Computed values

ordered Mg0.5Zn0.5Te in Pmc21, no. 26 by OFR2 => cell volume per atom 30.4 Å^3/atom
Sn4Cu in Ccce, no. 68, uniaxial [010] strain of +1% by PET-MAD-S 1.6 (machine-learned potential) (remark: doubtful) => cell volume per atom 25.0 Å^3/atom